{"compound": "copper magnesium sulfide Cu2MgS3", "space_group": "Cc", "method": "r2SCAN meta-GGA", "difference in %R between polarizations (λ = 555 nm) [points]": 26}
{"compound": "strontium titanium nitride SrTi3N4", "space_group": "R-3m", "method": "r2SCAN meta-GGA", "difference in %R between polarizations (λ = 555 nm) [points]": 4}
{"compound": "Cu4SiS5", "space_group": "I-4", "method": "r2SCAN meta-GGA", "difference in %R between polarizations (λ = 555 nm) [points]": 2}
{"compound": "La2TeBr2", "space_group": "R-3m", "method": "r²SCAN+rVV10", "difference in %R between polarizations (λ = 555 nm) [points]": 3}